Br6HoInPb (space group P-31c) / r2SCAN+rVV10 / electron density-of-states effective mass: 1.8 m₀ / 300 K effective density of conduction-band states NC: 6e+19 cm⁻³ / energy offset of the second conduction band from the first: 0.00 eV / hole eff. mass: 1.7 m₀ / hole density-of-states effective mass: 2.0 m₀ / effective valence band density of states (300 K): 7.1e+19 cm⁻³
Na2CdSnBr6 (space group R3) / r2SCAN+rVV10 / electron density-of-states effective mass: 1.6 m₀ / 300 K effective density of conduction-band states NC: 5.2e+19 cm⁻³ / energy offset of the second conduction band from the first: 1.26 eV / hole eff. mass: 1.9 m₀ / hole density-of-states effective mass: 4.5 m₀ / effective valence band density of states (300 K): 2.4e+20 cm⁻³